Simulation summary

With r²SCAN, we obtain for Au₃MgNiPt₅ in Pmm2 a density of 17.66 g/cm3, an E_compound − E_competing phases of 58 meV per atom, a cohesive energy (E_coh) of 4.73 eV per atom and a DOS at EF of 0.72 per eV per atom.

Calculations on CrHo₂O₆ in C2/c with r²SCAN yield a density of 7.35 g/cm3 and an E_compound − E_competing phases of 35 meV per atom.

With r²SCAN, we obtain for LuZr2TaPbC3 in R-3m a density of 10.46 g/cm3, an E_compound − E_competing phases of 20 meV per atom, a cohesive energy (E_coh) of 6.98 eV per atom and a DOS at EF of 0.36 per eV per atom.

With r²SCAN, we obtain for pyrite-type N₂Si a density of 4.26 g/cm3, an E_compound − E_competing phases of 375 meV per atom and a cohesive energy (E_coh) of 5.37 eV per atom.